{"formula": "Ge₂Si", "sg": "I4₁/amd", "case": "-1% (110) biaxial strain", "xc": "LDA", "volume [Å³ per atom]": 21.1}
{"formula": "V2W3N5", "sg": "P-6m2", "xc": "LDA", "remark": "doubtful: it includes the strain energy of another functional's geometry", "energy of formation [eV per atom]": -1.25}
{"formula": "Pt₃Sn₂Pb", "sg": "R32", "xc": "r2SCAN", "density of states within about 0.4 eV of the Fermi level [states/eV per atom]": 0.383}
{"formula": "NbRuRhGa", "sg": "F4̄3m", "xc": "LDA", "volume [Å³ per atom]": 14.2}
{"formula": "In₅GaN₆", "sg": "P31m", "xc": "PBEsol", "lowest optical phonon at the zone centre (negative if imaginary) [cm⁻¹]": 89.25, "mean lattice thermal conductivity at 300 K [W/(m K)]": 61.71, "lattice thermal conductivity across the c axis at 300 K [W/(m K)]": 58.29, "lattice thermal conductivity along the c axis at 300 K [W/(m K)]": 68.55, "mean lattice thermal conductivity at 300 K with a single isotope of each element [W/(m K)]": 62.52}
{"formula": "Ti₅Pt₃", "sg": "Cmmm", "xc": "r2SCAN+SOC", "energy of formation [eV per atom]": -0.77}
{"formula": "Lu7InO12", "sg": "Pm", "xc": "r2SCAN", "density [g/cm³]": 10.62, "mean distance to the nearest neighbour [Å]": 2.206, "lattice constant a [Å]": 5.840, "lattice constant b [Å]": 3.221, "lattice constant c [Å]": 12.73, "β of the conventional cell [°]": 90.70}
{"formula": "KMg4Sb3", "sg": "R-3m", "xc": "PBEsol+D3", "remark": "without LO-TO splitting", "top optical phonon [cm⁻¹]": 311}